At the r2SCAN+rVV10 level, a surface Al atom (bonded to 3 O, and to Cl of the adsorbate; 0.6 Å above the adsorbate-free surface's top heavy atom; one of 2 alike) beside reacted SiH2Cl2 (split into SiH2 (on O) and 2 × Cl (on Al)) on bare alpha-Al$_{2}$O$_{3}$ (0001) (adsorption density 0.73 nm⁻²) (remark: other products may be lower) shows a d$_{min}$(Al–O) of 1.73 Å, a maximum bond distance r$_{max}$(Al–O) of 1.91 Å and an interatomic distance of the Al-Cl bond (substrate to adsorbate) of 2.13 Å.